Relaxed structures from a DFT study of Co on Si's site at the Lomer edge dislocation in Si (Fd-3m)

They can include metastable forms and reference structures, such as a clean host or a free molecule. Learned potentials proposed many of the starting structures, and made any amorphous part.

The defect in the dipole's cell (CoSi559, net moment 1 μB), relaxed in r2SCAN:
560
Lattice="19.118 -19.3038 -1.9265 19.1181 19.3038 1.9234 0 0 15.3992" pbc="T T T"
Si 19.469 -6.201 -0.135
Si 19.199 -17.253 -0.001
Si 21.216 -15.871 -0.001
Si 17.391 -15.845 -0.001
Si 19.638 -11.751 0.002
Si 23.477 -11.751 0.002
Si 15.919 -11.661 -0.014
Si 12.142 -11.548 -0.004
Si 21.564 -10.371 -0.006
Si 25.444 -10.373 -0.004
Si 10.205 -10.29 -0.002
Si 14.07 -10.284 -0.005
Si 17.822 -10.295 -0.02
Si 8.276 -6.474 -0.001
Si 12.12 -6.47 -0.002
Si 15.831 -6.298 -0.003
Si 23.377 -6.178 -0.017
Si 27.339 -6.036 -0.005
Si 31.269 -6.035 -0.003
Si 10.196 -5.239 -0.002
Si 6.492 -5.026 -0.001
Si 13.899 -5.018 -0.002
Si 17.563 -4.782 -0.004
Si 21.369 -4.83 -0.037
Si 25.271 -4.747 -0.008
Si 33.333 -4.74 -0.003
Si 29.304 -4.573 -0.004
Si 9.001 -1.246 -0.001
Si 11.383 -1.243 0
Si 5.41 -0.769 0
Si 14.965 -0.752 0.001
Si 1.539 -0.712 0
Si 18.844 -0.702 -0.002
Si 22.719 -0.664 -0.003
Si 35.902 -0.668 -0.003
Si 26.664 -0.542 -0.003
Si 31.96 -0.544 -0.003
Si 18.848 -18.595 1.924
Si 17.581 -14.489 1.924
Si 21.397 -14.501 1.924
Si 19.533 -13.114 1.927
Si 23.399 -13.145 1.928
Si 15.843 -12.978 1.916
Si 10.2 -9.01 1.924
Si 14.058 -9.004 1.922
Si 17.79 -8.98 1.916
Si 21.543 -8.956 1.902
Si 25.442 -8.934 1.919
Si 29.307 -8.925 1.922
Si 8.266 -7.748 1.924
Si 12.132 -7.745 1.923
Si 15.902 -7.616 1.918
Si 19.624 -7.553 1.851
Si 23.46 -7.57 1.915
Si 27.369 -7.483 1.921
Si 10.195 -3.994 1.923
Si 6.583 -3.725 1.924
Si 13.805 -3.718 1.923
Si 21.194 -3.454 1.908
Si 17.375 -3.441 1.928
Si 25.154 -3.347 1.917
Si 33.46 -3.342 1.922
Si 29.308 -3.111 1.921
Si 8.505 -2.48 1.924
Si 11.881 -2.477 1.924
Si 4.986 -2.102 1.925
Si 15.39 -2.084 1.926
Si 19.193 -2.05 1.919
Si 23.042 -2.035 1.909
Si 35.567 -2.021 1.922
Si 27.05 -1.897 1.92
Si 31.564 -1.894 1.922
Si 7.938 1.892 1.925
Si 12.443 1.899 1.926
Si 3.938 2.017 1.925
Si 16.447 2.026 1.924
Si 20.307 2.057 1.923
Si 24.105 2.099 1.923
Si 34.522 2.099 1.922
Si 27.629 2.48 1.922
Si 31.006 2.482 1.923
Si 10.19 3.112 1.925
Si 6.044 3.339 1.926
Si 14.34 3.345 1.925
Si 18.289 3.44 1.924
Si 22.118 3.461 1.924
Si 25.704 3.721 1.924
Si 32.93 3.727 1.922
Si 29.317 3.996 1.922
Si 8.255 7.483 1.924
Si 12.128 7.485 1.924
Si 16.036 7.572 1.924
Si 19.881 7.563 1.923
Si 23.618 7.623 1.923
Si 27.389 7.748 1.922
Si 10.19 8.927 1.924
Si 14.055 8.936 1.924
Si 17.955 8.956 1.924
Si 21.727 8.983 1.923
Si 25.463 9.009 1.923
Si 23.682 12.992 1.923
Si 16.108 13.137 1.924
Si 19.975 13.107 1.923
Si 18.11 14.496 1.923
Si 21.928 14.485 1.923
Si 19.198 -17.251 3.849
Si 21.215 -15.87 3.849
Si 17.389 -15.843 3.85
Si 15.901 -11.674 3.847
Si 19.629 -11.739 3.846
Si 23.464 -11.73 3.845
Si 12.132 -11.552 3.848
Si 25.444 -10.367 3.846
Si 10.198 -10.291 3.849
Si 14.056 -10.289 3.847
Si 17.789 -10.312 3.845
Si 21.546 -10.337 3.84
Si 8.275 -6.474 3.849
Si 12.118 -6.471 3.848
Si 15.828 -6.308 3.846
Si 19.527 -6.196 3.819
Si 23.392 -6.17 3.843
Si 27.345 -6.035 3.846
Si 31.271 -6.035 3.847
Si 10.196 -5.239 3.849
Si 6.491 -5.026 3.849
Si 13.9 -5.02 3.848
Si 17.578 -4.811 3.841
Si 21.389 -4.811 3.84
Si 25.282 -4.74 3.845
Si 33.334 -4.74 3.847
Si 29.308 -4.572 3.847
Si 9.001 -1.247 3.849
Si 11.383 -1.244 3.85
Si 18.844 -0.708 3.848
Si 22.711 -0.68 3.842
Si 35.902 -0.668 3.847
Si 26.663 -0.546 3.846
Si 31.96 -0.544 3.847
Si 16.779 0.671 3.848
Si 20.655 0.71 3.846
Si 24.523 0.755 3.843
Si 34.096 0.767 3.847
Si 28.123 1.244 3.846
Si 30.506 1.248 3.847
Si 10.191 4.574 3.849
Si 14.216 4.743 3.849
Si 18.111 4.81 3.849
Si 21.931 4.817 3.848
Si 25.613 5.021 3.849
Si 33.03 5.036 3.842
Si 29.322 5.243 3.846
Si 8.229 6.036 3.849
Si 12.153 6.037 3.849
Si 16.108 6.169 3.849
Si 19.977 6.196 3.849
Si 23.685 6.309 3.848
Si 27.397 6.472 3.848
Si 31.243 6.48 3.845
Si 17.955 10.347 3.849
Si 21.725 10.319 3.848
Si 25.46 10.293 3.848
Si 14.054 10.371 3.849
Si 16.035 11.734 3.849
Si 19.879 11.74 3.848
Si 23.615 11.679 3.848
Si 12.126 11.821 3.849
Si 22.117 15.841 3.848
Si 18.29 15.866 3.849
Si 20.308 17.248 3.848
Si 5.41 -0.769 3.85
Si 14.968 -0.757 3.852
Si 1.539 -0.713 3.85
Si 7.545 0.542 3.85
Si 12.835 0.55 3.851
Si 3.603 0.664 3.85
Si 6.171 4.734 3.853
Si 18.847 -18.595 5.774
Si 17.581 -14.484 5.773
Si 21.394 -14.496 5.773
Si 19.532 -13.104 5.773
Si 23.391 -13.131 5.773
Si 15.831 -12.987 5.773
Si 10.198 -9.011 5.774
Si 14.055 -9.006 5.773
Si 17.786 -8.98 5.773
Si 21.546 -8.953 5.773
Si 25.444 -8.933 5.772
Si 29.308 -8.925 5.772
Si 8.265 -7.748 5.774
Si 12.13 -7.745 5.774
Si 15.897 -7.618 5.773
Si 19.625 -7.557 5.772
Si 23.464 -7.568 5.772
Si 27.37 -7.482 5.772
Si 10.195 -3.994 5.774
Si 6.583 -3.725 5.774
Si 13.805 -3.721 5.774
Si 17.388 -3.46 5.772
Si 21.205 -3.442 5.772
Si 25.158 -3.344 5.772
Si 33.46 -3.342 5.773
Si 29.31 -3.11 5.772
Si 8.505 -2.481 5.774
Si 11.882 -2.478 5.774
Si 4.986 -2.102 5.775
Si 15.399 -2.095 5.772
Si 19.195 -2.052 5.772
Si 23.049 -2.027 5.772
Si 35.567 -2.021 5.772
Si 27.053 -1.895 5.772
Si 31.564 -1.894 5.772
Si 7.938 1.892 5.776
Si 12.441 1.9 5.774
Si 3.937 2.018 5.776
Si 16.448 2.025 5.773
Si 20.307 2.054 5.772
Si 24.1 2.088 5.772
Si 34.52 2.1 5.772
Si 27.628 2.478 5.771
Si 31.007 2.484 5.77
Si 10.19 3.113 5.774
Si 6.043 3.339 5.777
Si 14.34 3.345 5.774
Si 18.289 3.439 5.773
Si 22.119 3.458 5.773
Si 25.701 3.713 5.772
Si 32.93 3.731 5.768
Si 29.316 3.996 5.771
Si 8.253 7.485 5.773
Si 12.127 7.486 5.774
Si 16.035 7.572 5.774
Si 19.88 7.564 5.773
Si 23.615 7.622 5.772
Si 27.384 7.747 5.772
Si 10.19 8.929 5.773
Si 14.054 8.936 5.774
Si 17.954 8.957 5.774
Si 21.725 8.984 5.773
Si 25.459 9.009 5.773
Si 23.681 12.992 5.773
Si 16.109 13.137 5.774
Si 19.975 13.107 5.773
Si 18.111 14.496 5.774
Si 21.928 14.485 5.773
Si 19.198 -17.251 7.698
Si 21.215 -15.869 7.696
Si 17.389 -15.843 7.697
Si 15.901 -11.674 7.7
Si 19.629 -11.738 7.7
Si 23.463 -11.73 7.7
Si 12.132 -11.553 7.699
Si 25.444 -10.367 7.698
Si 10.198 -10.292 7.699
Si 14.056 -10.289 7.7
Si 17.789 -10.312 7.701
Si 21.546 -10.337 7.706
Si 8.276 -6.474 7.699
Si 12.118 -6.471 7.699
Si 15.828 -6.307 7.7
Si 19.526 -6.195 7.725
Si 23.391 -6.17 7.701
Si 27.345 -6.035 7.698
Si 31.271 -6.035 7.697
Si 10.196 -5.239 7.699
Si 6.491 -5.026 7.699
Si 13.9 -5.02 7.7
Si 17.578 -4.811 7.702
Si 21.389 -4.811 7.703
Si 25.282 -4.741 7.699
Si 33.334 -4.74 7.697
Si 29.308 -4.572 7.697
Si 9.002 -1.249 7.699
Si 11.383 -1.244 7.699
Si 5.41 -0.769 7.7
Si 14.968 -0.757 7.693
Si 1.538 -0.712 7.7
Si 18.845 -0.708 7.697
Si 22.712 -0.678 7.701
Si 35.901 -0.667 7.697
Si 26.665 -0.544 7.699
Si 31.959 -0.543 7.697
Si 7.545 0.54 7.699
Si 12.835 0.55 7.696
Si 3.603 0.664 7.7
Si 16.78 0.671 7.697
Si 20.655 0.711 7.698
Si 24.524 0.757 7.701
Si 34.094 0.768 7.697
Si 28.125 1.246 7.698
Si 30.509 1.252 7.698
Si 10.189 4.575 7.698
Si 6.166 4.742 7.699
Si 14.215 4.743 7.698
Si 18.111 4.81 7.697
Si 21.929 4.816 7.697
Si 25.61 5.02 7.695
Si 33.022 5.028 7.697
Si 29.317 5.241 7.697
Si 8.227 6.038 7.699
Si 12.152 6.038 7.698
Si 16.108 6.169 7.698
Si 19.976 6.196 7.697
Si 23.683 6.309 7.697
Si 27.394 6.471 7.696
Si 31.238 6.476 7.697
Si 17.954 10.347 7.699
Si 21.724 10.319 7.698
Si 25.459 10.293 7.698
Si 14.055 10.371 7.699
Si 16.036 11.734 7.699
Si 19.879 11.74 7.698
Si 23.614 11.679 7.698
Si 12.127 11.822 7.699
Si 22.117 15.841 7.699
Si 18.29 15.867 7.699
Si 20.307 17.248 7.698
Si 18.848 -18.595 9.623
Si 17.581 -14.488 9.622
Si 21.397 -14.501 9.622
Si 19.533 -13.113 9.62
Si 23.398 -13.143 9.618
Si 15.844 -12.977 9.632
Si 10.2 -9.011 9.624
Si 14.059 -9.004 9.625
Si 17.791 -8.979 9.631
Si 21.543 -8.955 9.644
Si 25.442 -8.934 9.625
Si 29.307 -8.925 9.623
Si 8.266 -7.749 9.624
Si 12.132 -7.746 9.625
Si 15.902 -7.616 9.628
Si 23.46 -7.57 9.629
Si 27.369 -7.483 9.623
Si 10.195 -3.994 9.625
Si 6.583 -3.726 9.624
Si 13.805 -3.718 9.624
Si 21.195 -3.452 9.635
Si 17.374 -3.439 9.614
Si 25.154 -3.347 9.627
Si 33.459 -3.342 9.622
Si 29.308 -3.111 9.623
Si 8.505 -2.482 9.624
Si 11.881 -2.477 9.624
Si 4.986 -2.103 9.625
Si 15.39 -2.083 9.618
Si 19.193 -2.049 9.625
Si 23.043 -2.034 9.634
Si 35.567 -2.021 9.622
Si 27.051 -1.897 9.624
Si 31.564 -1.894 9.622
Si 7.938 1.893 9.622
Si 12.443 1.9 9.621
Si 3.937 2.018 9.623
Si 16.447 2.026 9.621
Si 20.307 2.057 9.622
Si 24.105 2.099 9.622
Si 34.52 2.101 9.621
Si 27.629 2.481 9.622
Si 31.008 2.486 9.625
Si 10.19 3.113 9.622
Si 6.043 3.34 9.621
Si 14.34 3.346 9.623
Si 18.289 3.44 9.622
Si 22.118 3.461 9.622
Si 25.704 3.721 9.621
Si 32.931 3.732 9.626
Si 29.317 3.998 9.623
Si 8.253 7.485 9.624
Si 12.127 7.485 9.623
Si 16.035 7.571 9.623
Si 19.879 7.563 9.623
Si 23.615 7.622 9.622
Si 27.383 7.746 9.622
Si 10.19 8.928 9.624
Si 14.054 8.936 9.623
Si 17.954 8.956 9.623
Si 21.725 8.983 9.622
Si 25.459 9.009 9.622
Si 23.681 12.991 9.623
Si 16.109 13.137 9.624
Si 19.975 13.107 9.623
Si 18.111 14.496 9.623
Si 21.928 14.484 9.623
Si 19.624 -7.551 9.693
Si 19.199 -17.253 11.547
Si 21.216 -15.871 11.547
Si 17.391 -15.845 11.547
Si 19.638 -11.75 11.545
Si 23.477 -11.749 11.544
Si 25.444 -10.373 11.548
Si 8.276 -6.474 11.55
Si 12.12 -6.471 11.55
Si 15.832 -6.298 11.55
Si 27.339 -6.036 11.549
Si 31.269 -6.035 11.547
Si 6.492 -5.026 11.549
Si 13.899 -5.018 11.549
Si 17.562 -4.779 11.545
Si 33.332 -4.74 11.547
Si 29.304 -4.573 11.548
Si 9.001 -1.246 11.547
Si 11.383 -1.243 11.548
Si 5.41 -0.769 11.549
Si 14.965 -0.752 11.544
Si 1.539 -0.712 11.549
Si 18.843 -0.702 11.547
Si 22.719 -0.664 11.547
Si 35.902 -0.668 11.546
Si 26.664 -0.542 11.547
Si 31.96 -0.544 11.547
Si 7.544 0.543 11.548
Si 12.833 0.552 11.547
Si 3.603 0.664 11.549
Si 16.779 0.675 11.546
Si 20.655 0.715 11.547
Si 24.529 0.766 11.546
Si 34.096 0.767 11.546
Si 28.124 1.246 11.547
Si 30.507 1.249 11.547
Si 10.191 4.574 11.548
Si 6.171 4.735 11.545
Si 14.216 4.743 11.548
Si 18.111 4.81 11.547
Si 21.93 4.818 11.548
Si 25.613 5.023 11.547
Si 29.322 5.244 11.549
Si 8.229 6.036 11.548
Si 12.153 6.037 11.548
Si 16.108 6.169 11.548
Si 19.977 6.196 11.548
Si 23.685 6.31 11.547
Si 27.398 6.473 11.548
Si 31.243 6.48 11.55
Si 17.955 10.347 11.548
Si 21.725 10.319 11.548
Si 25.46 10.292 11.548
Si 14.054 10.371 11.549
Si 16.035 11.734 11.549
Si 19.879 11.74 11.548
Si 23.615 11.679 11.548
Si 12.127 11.821 11.549
Si 22.117 15.84 11.548
Si 18.289 15.866 11.548
Si 20.307 17.248 11.548
Si 15.92 -11.66 11.562
Si 12.142 -11.548 11.552
Si 21.562 -10.368 11.552
Si 10.206 -10.289 11.551
Si 14.07 -10.284 11.553
Si 17.823 -10.294 11.567
Si 23.376 -6.178 11.56
Si 10.196 -5.24 11.55
Si 21.368 -4.828 11.578
Si 25.271 -4.747 11.552
Si 33.03 5.037 11.552
Si 19.468 -6.196 11.677
Si 18.848 -18.595 13.473
Si 17.583 -14.49 13.473
Si 21.397 -14.503 13.473
Si 19.534 -13.113 13.473
Si 23.399 -13.145 13.472
Si 15.838 -12.988 13.473
Si 10.222 -9.007 13.474
Si 14.11 -8.995 13.473
Si 21.459 -8.986 13.475
Si 17.942 -8.901 13.475
Si 25.423 -8.938 13.472
Si 29.302 -8.927 13.472
Si 8.28 -7.749 13.474
Si 12.165 -7.744 13.474
Si 15.977 -7.605 13.473
Si 23.41 -7.597 13.471
Co 19.698 -7.548 13.468
Si 27.358 -7.487 13.472
Si 10.194 -3.993 13.473
Si 6.583 -3.724 13.474
Si 13.804 -3.717 13.473
Si 17.365 -3.432 13.471
Si 21.209 -3.421 13.471
Si 25.155 -3.342 13.471
Si 33.46 -3.342 13.472
Si 29.308 -3.11 13.472
Si 8.504 -2.479 13.473
Si 11.88 -2.476 13.474
Si 4.986 -2.102 13.474
Si 15.384 -2.077 13.472
Si 19.188 -2.044 13.472
Si 23.053 -2.014 13.472
Si 35.567 -2.021 13.471
Si 27.052 -1.895 13.472
Si 31.564 -1.894 13.472
Si 7.938 1.892 13.473
Si 12.443 1.9 13.473
Si 3.938 2.017 13.473
Si 16.447 2.026 13.473
Si 20.307 2.058 13.472
Si 24.105 2.099 13.472
Si 34.522 2.099 13.471
Si 27.628 2.481 13.472
Si 31.007 2.483 13.472
Si 10.19 3.113 13.473
Si 6.044 3.339 13.472
Si 14.34 3.346 13.473
Si 18.289 3.44 13.473
Si 22.119 3.462 13.473
Si 25.704 3.721 13.472
Si 32.93 3.728 13.472
Si 29.317 3.996 13.472
Si 8.254 7.483 13.474
Si 12.128 7.485 13.474
Si 16.036 7.571 13.473
Si 19.881 7.563 13.473
Si 23.618 7.623 13.473
Si 27.389 7.749 13.474
Si 10.19 8.927 13.473
Si 14.055 8.935 13.473
Si 17.955 8.956 13.474
Si 21.727 8.983 13.473
Si 25.463 9.009 13.473
Si 23.682 12.991 13.473
Si 16.108 13.136 13.474
Si 19.975 13.107 13.473
Si 18.11 14.496 13.473
Si 21.928 14.484 13.473
Si 7.544 0.543 15.399
Si 12.834 0.552 15.399
Si 3.603 0.664 15.399
Si 16.779 0.674 15.398
Si 20.655 0.715 15.397
Si 24.53 0.766 15.398
Si 34.096 0.766 15.396
Si 28.125 1.246 15.396
Si 30.508 1.249 15.397
Si 10.191 4.573 15.399
Si 6.171 4.734 15.399
Si 14.216 4.743 15.399
Si 18.111 4.81 15.398
Si 21.93 4.818 15.398
Si 25.613 5.023 15.397
Si 33.025 5.029 15.397
Si 29.32 5.242 15.397
Si 8.229 6.035 15.398
Si 12.153 6.037 15.398
Si 16.108 6.169 15.398
Si 19.977 6.196 15.398
Si 23.684 6.31 15.398
Si 27.397 6.473 15.398
Si 31.242 6.477 15.397
Si 17.956 10.347 15.398
Si 21.729 10.319 15.398
Si 25.469 10.294 15.398
Si 14.053 10.371 15.398
Si 16.035 11.734 15.398
Si 19.881 11.739 15.398
Si 23.621 11.678 15.397
Si 12.123 11.821 15.398
Si 22.117 15.841 15.398
Si 18.29 15.866 15.398
Si 20.307 17.248 15.398
